Simulation summary

SiO2 on the polar faces of GaN, Ga dangling bond (backed by three N) with added OH (charge 0; 0.4 Å into the amorphous SiO2 from the interface at the Ga face (0001) of GaN; nearest its centre are O at 0.6 Å, H at 1.1 Å and Ga at 1.5 Å) in a stack by PBEsol on HSE06 geometries (remark: atoms' shifts narrowly missed their lab check; one small model of the interface) => initial-state contribution to the defect-induced O 1s binding-energy shift of an atom 3.5 Å from the defect's center 0.01 eV, initial-state contribution to the defect-induced Si 2p binding-energy shift of an atom 3.6 Å from the defect's center -0.30 eV, defect-induced initial-state Ga 2p binding-energy shift averaged over 2 atoms 4.0 Å from the defect center 0.03 eV, initial-state contribution to the defect-induced Ga 2p binding-energy shift of an atom 4.3 Å from the defect's center 0.07 eV, initial-state contribution to the defect-induced N 1s binding-energy shift of an atom 4.5 Å from the defect's center 0.09 eV, initial-state contribution to the defect-induced Ga 2p binding-energy shift of an atom 4.6 Å from the defect's center 0.24 eV
o-Hf0.5Zr0.5O2 layer with a TiN(111) electrode on each side, La on Zr's site (2.5 Å into the orthorhombic Hf0.5Zr0.5O2 from the electrode's outer plane that the polarization points towards; nearest its centre are La at 0.0 Å, O at 2.3 Å and O at 2.4 Å) in a stack by PBEsol on r²SCAN geometries (remark: atoms' shifts narrowly missed their lab check; one small model of the interface; the stack's own moments are left out) => initial-state contribution to the defect-induced O 1s binding-energy shift of an atom 2.3 Å from the defect's center -0.25 eV, initial-state contribution to the defect-induced O 1s binding-energy shift ΔE_B, averaged over 2 atoms 2.4 Å from the defect center (algebraically lower of 2 distinct shifts at that distance) -0.28 eV, initial-state ΔBE(O 1s) due to the defect (single atom, higher ΔBE of 2 site types 2.4 Å from defect center) -0.17 eV, initial-state contribution to the defect-induced O 1s binding-energy shift of an atom 2.5 Å from the defect's center -0.20 eV, initial-state contribution to the defect-induced O 1s binding-energy shift of an atom 2.6 Å from the defect's center -0.12 eV, initial-state contribution to the defect-induced Ti 2p binding-energy shift of an atom 3.0 Å from the defect's center -0.15 eV
SiO2 on Si3N4, O vacancy (charge 0; 5.1 Å into the amorphous SiO2 from the interface; nearest its centre are Si at 1.3 Å, Si at 1.3 Å and O at 2.1 Å) in a stack by PBEsol on HSE06 geometries (remark: atoms' shifts narrowly missed their lab check; one small model of the interface) => initial-state contribution to the defect-induced O 1s binding-energy shift of an atom 2.6 Å from the defect's center 0.00 eV, initial-state contribution to the defect-induced Si 2p binding-energy shift of an atom 3.3 Å from the defect's center 0.04 eV, initial-state contribution to the defect-induced O 1s binding-energy shift of an atom 3.4 Å from the defect's center -0.06 eV, initial-state contribution to the defect-induced Si 2p binding-energy shift of an atom 3.5 Å from the defect's center 0.08 eV, initial-state contribution to the defect-induced O 1s binding-energy shift of an atom 3.7 Å from the defect's center -0.07 eV, defect-induced initial-state O 1s binding-energy shift averaged over 2 atoms 3.8 Å from the defect center -0.01 eV
SiO2 on Si(001), regular Si-Si bond with added 2 H (charge 0; 1.2 Å into the amorphous SiO2 from the interface; nearest its centre are Si at 1.2 Å, H at 1.3 Å and O at 1.5 Å) in a stack by PBEsol on HSE06 geometries (remark: atoms' shifts narrowly missed their lab check; one small model of the interface) => initial-state contribution to the defect-induced O 1s binding-energy shift of an atom 4.0 Å from the defect's center 0.04 eV, initial-state contribution to the defect-induced Si 2p binding-energy shift of an atom 4.1 Å from the defect's center -0.10 eV, initial-state contribution to the defect-induced O 1s binding-energy shift of an atom 4.2 Å from the defect's center 0.03 eV, initial-state contribution to the defect-induced O 1s binding-energy shift of an atom 4.7 Å from the defect's center 0.09 eV, initial-state contribution to the defect-induced Si 2p binding-energy shift of an atom 4.7 Å from the defect's center 0.02 eV, initial-state contribution to the defect-induced Si 2p binding-energy shift of an atom 4.9 Å from the defect's center 0.11 eV